Simulation summary

Yb2LuO2(BO3) [P2/m] by DFT-r2SCAN -> magnetic moment 0.0 Bohr magnetons per atom
La3Pd3Bi4 [I-43d] by DFT-r2SCAN -> magnetic moment 0.0 Bohr magnetons per atom
Be5SiAs2 [I-4m2] by DFT-r2SCAN -> magnetic moment 0.0 Bohr magnetons per atom
CaNiIn3 [Pnma] by DFT-r2SCAN -> magnetic moment 0.0 Bohr magnetons per atom
vacancy-ordered double perovskite Rb2PdCl6 by DFT-PBE -> magnetic moment 0.0 Bohr magnetons per atom
Rb2MnF5 [P4/mmm] by DFT-HSE06 -> magnetic moment 0.0 Bohr magnetons per atom
Ti3PbH3 [Pm-3n] by DFT-r2SCAN -> magnetic moment 0.0 Bohr magnetons per atom
MnNiIr2 [P-6m2] by DFT-r2SCAN -> magnetic moment 0.0 Bohr magnetons per atom
K2NiP2 [Cmcm] by DFT-PBE -> magnetic moment 0.0 Bohr magnetons per atom
Cu2PNS2 [Cmc2_1] by DFT-r2SCAN -> magnetic moment 0.0 Bohr magnetons per atom
Cs2CoSiO4 [I-4] by DFT-PBE -> magnetic moment 0.0 Bohr magnetons per atom
SrO [Cm] by DFT-r2SCAN -> magnetic moment 0.0 Bohr magnetons per atom
Al2VO4(PO4) [C2] by r²SCAN+U -> magnetic moment 0.0 Bohr magnetons per atom
NaBaAlH6 [F-43m] by DFT-r2SCAN -> magnetic moment 0.0 Bohr magnetons per atom
Ca3Bi2 [P-3m1] by r²SCAN+rVV10 -> magnetic moment 0.0 Bohr magnetons per atom
SmTl [I4_1/amd] by DFT-PBE (remark: 4f moments left out) -> magnetic moment 0.0 Bohr magnetons per atom
Tl3Co4F13 [I4/mmm] by DFT-r2SCAN -> magnetic moment 0.0 Bohr magnetons per atom
Ca4CoO5 [R-3m] by r²SCAN+U -> magnetic moment 0.0 Bohr magnetons per atom
CoMnP2O7 [C2] by DFT-r2SCAN -> magnetic moment 0.0 Bohr magnetons per atom
CoMn2TaO6 [P1] by DFT-r2SCAN -> magnetic moment 0.2 Bohr magnetons per atom
NbOTe [Pmmn] by r²SCAN+rVV10 -> magnetic moment 0.0 Bohr magnetons per atom
PCl4 [Cm] by r²SCAN+rVV10 -> magnetic moment 0.0 Bohr magnetons per atom
BaAg2ZrSe4 [I222] by DFT-r2SCAN -> magnetic moment 0.0 Bohr magnetons per atom
LuAlO3 [R3c] by DFT-PBE -> magnetic moment 0.0 Bohr magnetons per atom